With rigid-ion Morse (force field), we obtain for Mg2SiGeO6 in #146 (+1.5% biaxial strain in the (0001) plane) an energy relative to the unstrained structure of 6.411 meV atom⁻¹ and a ⟨σ∥⟩ (tension positive) of 6.972 GPa. With DFT-r2SCAN, we obtain for hafnium zirconate in #115 (-1% biaxial strain in the (001) plane) an energy relative to the unstrained structure of 4.545 meV atom⁻¹ and a ⟨σ∥⟩ (tension positive) of -6.263 GPa. Calculations on Sc5InAlN7 in #8 (-2.4% biaxial strain in the (001) plane, other dimensions held) with DFT-r2SCAN (remark: doubtful) yield an energy relative to the unstrained structure of 23.23 meV atom⁻¹. With r2SCAN+rVV10, we obtain for HfZrN in Cmmm (-1.6% biaxial strain in the (100) plane) (remark: doubtful: it includes the strain energy of another functional's geometry) an energy relative to the unstrained structure of 20.42 meV atom⁻¹.